Calculated properties

[GGA-PBEsol] PbFCl-type CaHCl [P4/nmm], O_{Cl}, site fraction 1/16: total spin moment per cell = 1 Bohr magnetons, largest local spin magnetic moment μ_spin = 0.606 Bohr magnetons
[BLYP] Ti3Pd4 [R-3], Co substituting for Pd (8-fold site), 1 in 16 (remark: doubtful: it includes the strain energy of another functional's geometry): substitution energy = 0.14 eV